hafnium nitride (space group #225) was studied in PBEsol + non-self-consistent spin-orbit coupling on rescaled r2SCAN geometries (remark: not checked against measurements), where its bulk ballistic conductance per area at 300 K (along [011]) equals 1.15 ×10¹⁵ S/m².